Simulation summary

CsVWO6 (space group Imma); PBE+U; lattice parameter along the a axis: 7.126 Å; unit-cell edge length b: 7.367 Å; length of lattice vector c: 10.27 Å
B2 rhodium aluminide; DFT-PBE; atomic volume: 14 A^3/atom